With DFT-r2SCAN, we obtain for Sr$_2$NiAgAs$_2$ (space group P$\bar{6}$m2, hexagonal) an average volume of strontium atoms by Bader partitioning of 19.2 Å^3, an average volume of nickel atoms by Bader partitioning of 19.7 Å^3, an average volume of silver atoms by Bader partitioning of 23.3 Å^3 and an average volume of arsenic atoms by Bader partitioning of 29.5 Å^3. With DFT-r2SCAN, we obtain for MgCu4Zn (space group F-43m) an average volume of magnesium atoms by Bader partitioning of 5.8 Å^3, an average volume of copper atoms by Bader partitioning of 14.6 Å^3 and an average volume of zinc atoms by Bader partitioning of 15.8 Å^3. With DFT-r2SCAN, we obtain for TiNb$_2$Ga (space group P4/mmm, tetragonal) an average volume of titanium atoms by Bader partitioning of 11.4 Å^3, an average volume of niobium atoms by Bader partitioning of 18.1 Å^3 and an average volume of gallium atoms by Bader partitioning of 19.4 Å^3. With DFT-r2SCAN, we obtain for KTlV2O6 (space group C2/c) an average volume of potassium atoms by Bader partitioning of 20.3 Å^3, an average volume of thallium atoms by Bader partitioning of 27.5 Å^3, an average volume of vanadium atoms by Bader partitioning of 7.9 Å^3 and an average volume of oxygen atoms by Bader partitioning of 18.5 Å^3. Calculations on FrY5Te8 (space group C2/m) with r2SCAN+rVV10 yield an average volume of francium atoms by Bader partitioning of 47.0 Å^3, an average volume of yttrium atoms by Bader partitioning of 16.4 Å^3 and an average volume of tellurium atoms by Bader partitioning of 48.1 Å^3. Calculations on La$_2$PtSi (space group P2$_1$/m, monoclinic) with DFT-r2SCAN yield an average volume of lanthanum atoms by Bader partitioning of 23.7 Å^3, an average volume of platinum atoms by Bader partitioning of 29.9 Å^3 and an average volume of silicon atoms by Bader partitioning of 27.0 Å^3. Calculations on inverse spinel nickel gallium oxide (space group P4$_1$22, tetragonal) with r2SCAN+U yield an average volume of nickel atoms by Bader partitioning of 8.3 Å^3, an average volume of gallium atoms by Bader partitioning of 7.8 Å^3 and an average volume of oxygen atoms by Bader partitioning of 11.7 Å^3. With DFT-r2SCAN, we obtain for ordered Cd$_{0.5}$Zn$_{0.5}$O (space group R3m, rhombohedral) an average volume of cadmium atoms by Bader partitioning of 16.5 Å^3, an average volume of zinc atoms by Bader partitioning of 11.3 Å^3 and an average volume of oxygen atoms by Bader partitioning of 13.9 Å^3. Calculations on C$_4$H$_8$N$_2$O$_3$ (space group P2$_1$, monoclinic) with r2SCAN+rVV10 yield an average volume of carbon atoms by Bader partitioning of 6.1 Å^3, an average volume of hydrogen atoms by Bader partitioning of 3.7 Å^3, an average volume of oxygen atoms by Bader partitioning of 16.7 Å^3 and an average volume of nitrogen atoms by Bader partitioning of 14.0 Å^3. With DFT-r2SCAN, we obtain for CoPtZn$_2$ (space group P4/mmm, tetragonal) an average volume of cobalt atoms by Bader partitioning of 11.8 Å^3, an average volume of platinum atoms by Bader partitioning of 19.2 Å^3 and an average volume of zinc atoms by Bader partitioning of 11.1 Å^3. With r2SCAN+rVV10, we obtain for C$_{22}$H$_{24}$N$_4$NiO$_8$ (space group P$\bar{1}$, triclinic) an average volume of nitrogen atoms by Bader partitioning of 12.2 Å^3, an average volume of hydrogen atoms by Bader partitioning of 4.6 Å^3, an average volume of nickel atoms by Bader partitioning of 8.9 Å^3, an average volume of carbon atoms by Bader partitioning of 10.1 Å^3 and an average volume of oxygen atoms by Bader partitioning of 17.0 Å^3. With r2SCAN+rVV10, we obtain for Ca$_5$Ge$_2$As$_2$ (space group Cmce, orthorhombic) an average volume of calcium atoms by Bader partitioning of 15.0 Å^3, an average volume of germanium atoms by Bader partitioning of 36.7 Å^3 and an average volume of arsenic atoms by Bader partitioning of 41.7 Å^3. With r2SCAN+rVV10, we obtain for TlIn$_5$S$_6$ (space group P2$_1$/m, monoclinic) an average volume of thallium atoms by Bader partitioning of 28.7 Å^3, an average volume of indium atoms by Bader partitioning of 20.6 Å^3 and an average volume of sulfur atoms by Bader partitioning of 28.2 Å^3. With r2SCAN+rVV10, we obtain for C$_{18}$H$_{17}$BrOTi (space group P$\bar{1}$, triclinic) an average volume of titanium atoms by Bader partitioning of 8.8 Å^3, an average volume of hydrogen atoms by Bader partitioning of 6.5 Å^3, an average volume of carbon atoms by Bader partitioning of 10.6 Å^3, an average volume of oxygen atoms by Bader partitioning of 16.4 Å^3 and an average volume of bromine atoms by Bader partitioning of 37.5 Å^3. With DFT-r2SCAN, we obtain for Co$_2$Al$_9$ (space group P2$_1$/c, monoclinic) an average volume of cobalt atoms by Bader partitioning of 32.6 Å^3 and an average volume of aluminum atoms by Bader partitioning of 10.7 Å^3. Calculations on Na$_4$CaCl$_6$ (space group Cmcm, orthorhombic) with DFT-r2SCAN yield an average volume of sodium atoms by Bader partitioning of 9.0 Å^3, an average volume of calcium atoms by Bader partitioning of 14.0 Å^3 and an average volume of chlorine atoms by Bader partitioning of 33.7 Å^3. With r2SCAN+rVV10, we obtain for CsKSnSe$_2$S (space group C2/m, monoclinic) an average volume of cesium atoms by Bader partitioning of 39.9 Å^3, an average volume of potassium atoms by Bader partitioning of 22.9 Å^3, an average volume of tin atoms by Bader partitioning of 20.3 Å^3, an average volume of selenium atoms by Bader partitioning of 44.8 Å^3 and an average volume of sulfur atoms by Bader partitioning of 36.5 Å^3. Calculations on Cs$_2$CdZn$_2$O$_4$ (space group C2/m, monoclinic) with DFT-r2SCAN yield an average volume of cesium atoms by Bader partitioning of 30.0 Å^3, an average volume of cadmium atoms by Bader partitioning of 15.7 Å^3, an average volume of zinc atoms by Bader partitioning of 10.9 Å^3 and an average volume of oxygen atoms by Bader partitioning of 14.9 Å^3. With DFT-r2SCAN, we obtain for VW3Mo8 (space group Immm) an average volume of vanadium atoms by Bader partitioning of 10.6 Å^3, an average volume of tungsten atoms by Bader partitioning of 16.8 Å^3 and an average volume of molybdenum atoms by Bader partitioning of 15.6 Å^3. Calculations on La$_2$RhPt$_6$B (space group R$\bar{3}$m, rhombohedral) with DFT-r2SCAN yield an average volume of lanthanum atoms by Bader partitioning of 20.3 Å^3, an average volume of rhodium atoms by Bader partitioning of 17.8 Å^3, an average volume of platinum atoms by Bader partitioning of 20.3 Å^3 and an average volume of boron atoms by Bader partitioning of 5.2 Å^3. With DFT-r2SCAN, we obtain for Ta$_3$W (space group Pm$\bar{3}$n, cubic) an average volume of tantalum atoms by Bader partitioning of 16.4 Å^3 and an average volume of tungsten atoms by Bader partitioning of 21.9 Å^3. With DFT-r2SCAN, we obtain for MgHf (space group P4/nmm, tetragonal) an average volume of magnesium atoms by Bader partitioning of 15.2 Å^3 and an average volume of hafnium atoms by Bader partitioning of 29.4 Å^3. With DFT-r2SCAN, we obtain for Lu$_3$Ru$_2$Ge$_3$ (space group Cmcm, orthorhombic) an average volume of lutetium atoms by Bader partitioning of 15.3 Å^3, an average volume of ruthenium atoms by Bader partitioning of 21.5 Å^3 and an average volume of germanium atoms by Bader partitioning of 20.9 Å^3. Calculations on Ni$_5$Ir$_3$ (space group Cmmm, orthorhombic) with DFT-r2SCAN yield an average volume of nickel atoms by Bader partitioning of 9.9 Å^3 and an average volume of iridium atoms by Bader partitioning of 15.5 Å^3. Calculations on Ti3NiPd2 (space group Cmmm) with DFT-r2SCAN yield an average volume of titanium atoms by Bader partitioning of 10.7 Å^3, an average volume of nickel atoms by Bader partitioning of 16.6 Å^3 and an average volume of palladium atoms by Bader partitioning of 19.9 Å^3. With r2SCAN+U, we obtain for Mg$_{30}$MnVO$_{32}$ (space group P4/mmm, tetragonal) an average volume of magnesium atoms by Bader partitioning of 4.5 Å^3, an average volume of manganese atoms by Bader partitioning of 8.9 Å^3, an average volume of vanadium atoms by Bader partitioning of 9.3 Å^3 and an average volume of oxygen atoms by Bader partitioning of 14.0 Å^3. Calculations on LaPdCu2Ga2 (space group Cmmm) with DFT-r2SCAN yield an average volume of lanthanum atoms by Bader partitioning of 21.9 Å^3, an average volume of palladium atoms by Bader partitioning of 20.9 Å^3, an average volume of copper atoms by Bader partitioning of 15.2 Å^3 and an average volume of gallium atoms by Bader partitioning of 15.2 Å^3. Calculations on Li$_3$PaSn$_2$Te$_6$ (space group C2/m, monoclinic) with r2SCAN+rVV10 yield an average volume of lithium atoms by Bader partitioning of 4.4 Å^3, an average volume of protactinium atoms by Bader partitioning of 22.3 Å^3, an average volume of tin atoms by Bader partitioning of 24.7 Å^3 and an average volume of tellurium atoms by Bader partitioning of 44.0 Å^3. Calculations on Ba$_4$SnP (space group C2/c, monoclinic) with DFT-r2SCAN yield an average volume of barium atoms by Bader partitioning of 41.1 Å^3, an average volume of tin atoms by Bader partitioning of 73.3 Å^3 and an average volume of phosphorus atoms by Bader partitioning of 46.4 Å^3. With DFT-r2SCAN, we obtain for Tl$_2$Cu$_2$HfS$_4$ (space group C2/m, monoclinic) an average volume of thallium atoms by Bader partitioning of 28.3 Å^3, an average volume of copper atoms by Bader partitioning of 12.1 Å^3, an average volume of hafnium atoms by Bader partitioning of 12.3 Å^3 and an average volume of sulfur atoms by Bader partitioning of 24.2 Å^3. Calculations on MgB$_2$C$_2$ (space group Pnnm, orthorhombic) with DFT-r2SCAN yield an average volume of magnesium atoms by Bader partitioning of 5.0 Å^3, an average volume of boron atoms by Bader partitioning of 3.3 Å^3 and an average volume of carbon atoms by Bader partitioning of 17.2 Å^3. With r2SCAN+rVV10, we obtain for InZrCl$_5$ (space group C2/c, monoclinic) an average volume of indium atoms by Bader partitioning of 30.3 Å^3, an average volume of zirconium atoms by Bader partitioning of 11.8 Å^3 and an average volume of chlorine atoms by Bader partitioning of 30.7 Å^3.